DFT-PBEsol run on Ti3Fe4 (I4/mmm) (remark: doubtful) finished: crystal density = 6.829 g/cc, average nearest-neighbour interatomic distance = 2.499 Å, a-axis length = 2.932 Å, c-axis lattice parameter = 20.77 Å, Ti-site bond length averaged over the 8 nearest neighbours = 2.616 Å
OFR2 run on Ta8Ru3Cu5 (P4mm) finished: computed band gap Eg = 0.00 eV
rVV10 run on W₂VSe₄Te₂ (P3m1), ε_biax = -3% in the (0001) plane finished: mean density of states in a window of roughly ±0.2 eV centred on EF = 0.293 states/eV per atom, electron spin polarization in an energy window around EF = -24.64 %, maximum site-projected spin moment = 0.702 μ_B, mean in-plane stress (negative in compression) = -4.549 GPa
PET-MAD-S 1.6 (machine-learned potential) run on Ag₂CuNTe₄ (I4̄) (remark: doubtful: it relaxed to a cell whose proportions differ from the given one's by over 8%) finished: lowest zone-center optical phonon frequency (negative if imaginary) = 24.31 cm^-1
LDA (VWN) run on BaCaBiBr (R3̄m) finished: computed min. direct gap = 1.691 eV
DFT-PBEsol run on Mn₃As (Pm3̄n) finished: formation enthalpy = -0.02 eV atom⁻¹
DFT-r2SCAN run on TiIrSi (Pnma), P = 5 GPa finished: mean atomic volume = 14.2 Å³/atom
PET-OMat-S (machine-learned potential) run on Ti₃Pt₂NiSi₃ (P3m1), uniaxially strained by -2% along [112̄0] finished: mean atomic volume = 16.1 Å³/atom